Computed values

Calculations on an extra Mo atom in amorphous MoN (relaxed from the largest voids, mean over sites) with RPBE on r2SCAN geometries (remark: not checked against measurements; a learned potential made the glass) yield a solution energy with bulk molybdenum as the reference state of 0.70 eV.

With optB86b-vdW on r2SCAN geometries, we obtain for the Ta_Al defect in NiAl in Pm-3m (rich limits set by the pure elements or spontaneous vacancies, ignoring other compounds) (remark: not checked against measurements) a solution energy of Ta under Ni-rich conditions, relative to bulk Ta of -0.01 eV and a solution energy of Ta under Al-rich conditions, relative to bulk Ta of 1.05 eV.

Calculations on Ag on Al's site in RuAl in Pm-3m (rich limits set by the pure elements or spontaneous vacancies, ignoring other compounds) with RPBE on r2SCAN geometries (remark: not checked against measurements) yield a solution energy of Ag under Ru-rich conditions, relative to bulk Ag of 2.07 eV and a solution energy of Ag under Al-rich conditions, relative to bulk Ag of 3.34 eV.

With PBEsol on rescaled r2SCAN geometries, we obtain for He trapped at a vacancy in Rh in Fm-3m (He next to 12 Rh, including the vacancy's formation, He taken from He gas) (remark: not checked against measurements) a dissolution energy neglecting zero-point vibrations of 3.66 eV and a ZPE-corrected solution energy (ZPE from r2SCAN) of 3.74 eV.